When PaCuO<sub>4</sub> (P4/nmm, No. 129) is calculated with r²SCAN+rVV10, the E<sub>f</sub> is -2.4 eV atom⁻¹.
We ran r²SCAN on EuAg₄Sb₂ (R3̄m, no. 166) and found that its E<sub>f</sub> is -0.4 eV atom⁻¹.
We ran r²SCAN+rVV10 on FePO4 (Cmcm) and found that its E<sub>f</sub> is -2.1 eV atom⁻¹. As measured, FePO4 (heterosite, Pnma) has a formation enthalpy of -299.6 kcal/mol, or -2.165 eV/atom.
We ran r²SCAN on Co2ClF5 (C2) and found that its E<sub>f</sub> is -1.9 eV atom⁻¹.